First-principles data

## amorphous SiO2 surface carrying 4.1 × 10¹⁴ OH/cm², band of the Hf-Cl stretch of Cl bonded to Hf (mixed with the torsion of OH bonded to Si; one mode per cell) at the reacting site after the step O-H* + HfCl4 → O-HfCl3* + HCl, 1.5 nm² cell
PBEsol results
remark: not checked against measurements; one small patch, and a learned potential made the glass; the product may have lower forms
infrared intensity per cell for polarization perpendicular to the surface: 18 km/mol

## gas-phase reaction SnF4 + NH3 → SnF3(NH2) + HF
PBE0-D3(BJ) results
absolute wavenumber of the transition state's imaginary normal mode: 330 cm-1
breaking N-H bond length in the transition state: 1.403 Å
breaking Sn-F bond length in the transition state: 2.288 Å
F···H separation in the TS structure for the nascent bond: 1.065 Å
Sn···N separation in the TS structure for the nascent bond: 2.069 Å

## amorphous multicomponent oxide with In, Ga and Zn cations in a mole ratio of 5:1:6, In atom (bonded to 5 O; 2.86 Å from the defect) at interstitial H (charge -1; as a hydroxyl; nearest metals Zn at 2.4 Å, In at 2.6 Å, In at 2.8 Å, In at 2.9 Å and In at 3.1 Å)
r2SCAN results
remark: such values missed their lab check, which had only other elements; a learned potential made the glass; metals trap two of the electrons, and in HSE06 such forms are almost never as stable as charge +1; includes a lasting rearrangement of the glass
¹¹⁵In nuclear quadrupole coupling constant (C_Q): 256 MHz
EFG asymmetry parameter η: 0.46

## amorphous ternary oxide containing indium and gallium in a mole ratio of 1 to 1, O atom (bonded to 2 In and 1 Ga; 3.10 Å from the defect) at interstitial H (charge -1; as H on metal; nearest metals Ga at 1.6 Å, In at 1.9 Å, Ga at 2.7 Å, In at 2.9 Å and Ga at 3.0 Å)
HSE06 on r²SCAN geometries results
remark: such values missed their lab check; a learned potential made the glass; usually not the lowest form at this charge
nuclear quadrupole coupling constant C_Q of ¹⁷O: 5.14 MHz

## one Cl atom replacing one Si atom 4.4 Å under the Si-terminated (111) face of TiSi2 in the C54 structure, axes a < b < c
rev-vdW-DF2 results
remark: the clean surface is partly reconstructed
height h of Cl above the top atoms of the bare surface: -4.46 Å
Cl displacement from the ideal lattice site: 0.10 Å
nearest Cl–Ti separation: 2.49 Å
nearest Cl–Si separation: 2.69 Å
Bader net atomic charge Q(Cl): -0.80 e
maximum relaxation distance of any host atom: 0.29 Å

## adsorbed CH2CHCCH on Ru(10-11)
r²SCAN+rVV10//rev-vdW-DF2 results
remark: the same calculation in rev-vdW-DF2 missed its lab check on binding energies
adsorption Gibbs free energy ΔG_ads(T, p) at T = 200 °C and p = 10 Pa, harmonic approximation: -3.26 eV
adsorption Gibbs free energy ΔG_ads(T, p) at T = 300 °C and p = 10 Pa, harmonic approximation: -2.96 eV
adsorption Gibbs free energy ΔG_ads(T, p) at T = 400 °C and p = 10 Pa, harmonic approximation: -2.66 eV

## Ca+V co-substituted AlN in the zinc blende structure (cation site fractions: Ca 33.3%, V 16.7%), stress-free, one quasi-random Al24Ca16V8N48 cell
r²SCAN+rVV10 results
remark: not checked against measurements
ΔE vs. wurtzite (B4): 32.7 meV per formula unit

## hexagonal gallium mononitride in P63mc, substitutional S on the N site at a pure-edge threading dislocation (b = a), Burgers vector 1/3⟨11-20⟩, line along [0001], glide plane (1-100), core structure: 5/7 ring, one defect per 10.4 Å of line
dielectric-dependent r²SCAN hybrid on r²SCAN geometries results
remark: the same calculation in r2SCAN missed its lab check in Si
dislocation binding energy of the defect with charge +1, positive if attractive: 1.77 eV